Calculated properties

PtPdTe2 (space group C2/m) by HSE12 -> calculated VBM–CBM gap 0.0 eV
Fe4PdCr (space group F-43m) by AM05 -> magnetic moment 1.7 μB/atom
Al3PAs2 (space group I-4m2), biaxially strained by +1.6% in the (110) plane, cell otherwise fixed by PET-OMat-S+D3(BJ) (machine-learned potential) -> lowest optical-branch frequency at the BZ center (negative for an imaginary mode) 90.05 cm^-1
HfZr2RuN4 (space group I4/mmm) by DFT (r2SCAN) -> D(E) averaged from about 0.2 eV below to about 0.2 eV above EF 0.382 states/eV per atom
ordered Ba0.5Ca0.5Ag2Si2 (space group Cmmm) by DFT (PBEsol) -> calculated VBM–CBM gap 0.0 eV
ScGeSbS4 (space group R3m) by rVV10 -> ΔHf -0.9 eV per atom
Ga5B3N6As2 (space group P3m1) by hybrid DFT (HSE06) -> ΔHf -0.2 eV per atom
Al6ZrY2 (space group P6/mmm) by DFT (PBEsol) -> calculated VBM–CBM gap 0.0 eV
MgSc2Zr (space group P4/mmm) by WC -> cell volume per atom 23 Å³ per atom
RuRhTa2 (space group P4/mmm) by DFT (r2SCAN) -> D(E) averaged from about 0.2 eV below to about 0.2 eV above EF 0.973 states/eV per atom, Drude plasma energy ħω_p averaged over directions 6.192 eV, Drude ħω_p (ab-plane component) 6.611 eV, c-axis Drude plasma frequency 5.256 eV, ρ × λ (directional average) 6.921 10⁻¹⁶ Ω m², resistivity–mean free path product in the basal plane 6.310 10⁻¹⁶ Ω m²
In4B2N4AsP (space group Cm) by DFT (PBEsol) -> cell volume per atom 14 Å³ per atom
SnSr2O2SeS (space group Cm), biaxially strained by +1% in the (100) plane, cell otherwise fixed by DFT (LDA) -> calculated minimum vertical band gap 1.837 eV